PBEsol gives rhombohedral Be3Zn4S5Se2 in R3m (+4.5% shear strain between [1-100] and [0001]) a hole conductivity effective mass (directional harmonic mean) of 0.532 m0, a strain energy of 3.941 meV/atom and a shear stress of 1.565 GPa.